crystal & case & functional & remark & result \\
\hline
an O vacancy near the interface of amorphous Al2O3 on amorphous InGaZnO4 & 2.5 Å into the amorphous InGaZnO4 from interface 2, at a site bonded to 1 Ga + 2 In + 1 Zn & DFT-r2SCAN & one site in one model; the glass itself may hold the carrier; a nearby site is lower; a lower state of another sort isn't counted; not converged with the cell's size; a lower structure may be missing; the same calculation in HSE06 missed its lab check & +2/0 CTL referenced to the VBM of amorphous InGaZnO₄ 1.40 eV \\
HfF4(100) & top Hf atom (originally bonded to 6 F) carrying 4 I (the surface has 4 F fewer), 1.52 nm² cell & r2SCAN+rVV10 & - & atomic charge of Hf from Bader analysis 2.27 e; Σq_Bader over the ligands -2.01 e; outward displacement Δz of the hafnium atom 1.53 Å; smallest bond length linking the hafnium atom to the surface 2.09 Å; Nb(Hf–surface), remaining 2 \\
clean Mo(110) & ordered monolayer of the alcohol C18H38O (R-OH → RO* + ½ H2, R = octadecyl), 4.77 molecules per nm², 1 per cell & optB88-vdW on rev-vdW-DF2 geometries & not checked against measurements; noisy by about 0.05 eV & substrate work function before coating 4.85 eV \\
perovskite (CaTiO₃)_8 containing 3 Ca-site Y and 3 Ti-site Al & one quasi-random cell, stress-free, space group P1 & r2SCAN+rVV10 & not checked against measurements & average distance from Ca to its bonded neighbors 2.455 Å; shortest Ca bond length 2.297 Å; Ca effective coordination number 7.7; maximum displacement of calcium atoms from their ideal sites 0.30 Å; average distance from Y to its bonded neighbors 2.381 Å; shortest Y bond length 2.273 Å \\
clean Ru(0001) & one impact of a neutral 25 eV H atom, incident along the normal, aimed at a point 0.1 Å from the highest Ru atom, on a line that passes 0.10 Å from Ru at the top and 1.48 Å from Ru 2.0 Å below the top, slab at 0 K, depths below the host's highest atom, negative above it & r2SCAN molecular dynamics & the pseudopotentials make the closest collision's repulsion too high; one trajectory, not a mean; leaves out the loss to the electrons, which may be larger & distance from the impinging particle to its closest neighbor after 5.3 fs of simulation time 1.93 Å; distance from the impinging particle to its closest neighbor after 6.2 fs of simulation time 2.57 Å \\
4H-SiC & Pd_Si defect, 4H polytype, hexagonal (h) Si site, charge -1, 3 unpaired electrons, no free-carrier scattering, 1e20 defects/cm³ & PBEsol (partly with r2SCAN force constants) + T-matrix and Boltzmann transport & the same calculation in r2SCAN missed its lab check on dopants that give free carriers; leaves out scattering by the defect's spin or reorientation; from a small supercell, whose images affect the defect strongly & mode-averaged phonon scattering rate at 2 THz due solely to defect-induced mass disorder 0.82 ns⁻¹; mode-averaged phonon scattering rate at 3 THz due solely to defect-induced mass disorder 6.3 ns⁻¹; mode-averaged phonon scattering rate at 4 THz due solely to defect-induced mass disorder 42 ns⁻¹; mode-averaged phonon scattering rate at 6 THz due solely to defect-induced mass disorder 290 ns⁻¹; mode-averaged phonon scattering rate at 8 THz due solely to defect-induced mass disorder 74 ns⁻¹; mode-averaged phonon scattering rate at 12 THz due solely to defect-induced mass disorder 60 ns⁻¹ \\
freestanding (001) film of orthorhombic TiO₂ (brookite, space group Pbca) with a thickness of 3 cation layers & indexed on a 9.2 × 5.4 × 5.1 Å cell, bare & r2SCAN on r2SCAN+rVV10 geometries & not checked against measurements; it may have no barrier to the lower form; these methods wrongly put other TiO2 phases below rutile; only metastable & ΔE vs. bulk rutile (P42/mnm) 639.1 meV per cation \\
Ti(NH₂)(HI)(a) → Ti(NH₂)(a) + HI(a), TiN(100), N/Ti termination & - & harmonic transition-state theory on rev-vdW-DF2 & this method missed its lab check on barriers & log₁₀ of the forward rate constant kf (s⁻¹) at 200 °C 5.9; log₁₀ of the forward rate constant kf (s⁻¹) at 300 °C 7.3; log₁₀ of the forward rate constant kf (s⁻¹) at 400 °C 8.3 \\
beta-Si₃N₄ & P_Si-C_Si complex, charge -3, atom: C with 2 N at 1.50 to 1.53 Å, 1 P at 1.79 Å and 1 Si at 1.90 Å, part of the defect & r2SCAN ΔSCF & such values missed their lab check & C 1s binding energy minus that of carbon substituting for silicon in charge state 0 -6.21 eV; C 1s initial-state CLS vs. C_Si (q = 0) -6.07 eV; core-hole screening contribution to the C 1s binding-energy shift with respect to substitutional C_Si with charge 0 -0.14 eV \\
gas-phase reaction WCl5(NHMe) → WCl5 + NHMe & - & ωB97M(2)//PBE0-D3(BJ) & not checked against measurements; spin-orbit coupling is treated only roughly & BDE_298 227.9 kJ mol⁻¹ \\
amorphous In-Ga mixed oxide with a molar In-to-Ga ratio of 1:1 & In atom (bonded to 6 O at 2.07 to 2.51 Å), defect-free, quenched sample 2 & r2SCAN with semicore states & such values missed their lab check, which had only other elements; a learned potential made the glass & ¹¹⁵In nuclear quadrupole coupling constant (C_Q) 266 MHz \\
Y on W's site in free-standing monolayer 2H-WS2 & - & r2SCAN+rVV10 + SOC & such values missed their lab check & (+/0) thermodynamic transition level above the valence band edge -0.21 eV; (+/0) thermodynamic transition level below the conduction band edge 1.92 eV; (+1/0) transition level referenced to vacuum -5.93 eV; (0/-) thermodynamic transition level above the valence band edge 0.62 eV; (0/-) thermodynamic transition level below the conduction band edge 1.09 eV; (0/-1) transition level referenced to vacuum -5.10 eV \\
tetragonal (P4mm) BaTiO₃(001) sandwiched between RuO₂-terminated SrRuO₃(001) electrodes under short-circuit conditions & 17 cation planes thick, ending in BaO, cubic perovskite SrRuO3 strained to fit the film, abrupt single-domain model, with Sr in place of all the outermost cations at its top interface, polarized away from the top interface & LDA on r2SCAN+rVV10 geometries & the same calculation in HSE06 missed its lab check; sensitive to spin; a band edge may be pinned at the Fermi level & electron barrier height for polarization directed away from the interface 0.80 eV; electron injection barrier at the electrode to which the polarization points 0.08 eV; hole barrier Φh at the interface with negative bound polarization charge 0.95 eV; depth of the valence-band maximum below the electrode Fermi level (P toward the interface) 1.68 eV \\
otherwise H-covered Si(001)-2×1 & reaction SiHCl3(g) → SiCl3* + H* (dissociative adsorption) at neighbouring atoms of two dimers in one row (bare Si and bare Si), 2.36 nm² cell & transition-state theory on r2SCAN+rVV10 & this method missed its lab check on barriers & log10[k(800 °C)/s⁻¹], starting from the adsorbed state 12.0; log10[k(1000 °C)/s⁻¹], starting from the adsorbed state 12.1 \\
H-terminated Si₀.₅Ge₀.₅(100)-(2×1) with one H per dimer atom & etch step (*Ge)Si(OH)3 + H2O(g) → *GeH + Si(OH)4(g) (H2O breaking the last Si-Ge back bond; once the site has reacted with 2 H2O), at the Si that starts bonded to O at 1.63, O at 1.64, O at 1.64 and Ge at 2.39 Å, whose 2.39 Å bond breaks, 1.22 nm² cell & HSE06-D3(BJ)//r2SCAN+rVV10 with a ωB97M-V cluster correction & not checked against measurements; one random arrangement of the alloy & energy change on adsorption of the intact reactant (negative if bound) -0.42 eV \\
amorphous oxide with a metal composition of In:Ga:Zn = 3:1:1 & O atom (bonded to 1 In and 2 Ga; 3.21 Å from the defect) at an O vacancy holding one H (charge +1; as H on metal; the missing O was bonded to 3 In and 1 Ga; nearest metals Ga at 1.7 Å, In at 2.3 Å, In at 2.6 Å, In at 2.7 Å and In at 3.3 Å) & LAK on r2SCAN geometries & such values missed their lab check; a learned potential made the glass & ¹⁷O quadrupole coupling C_Q (eQV_zz/h) 4.52 MHz \\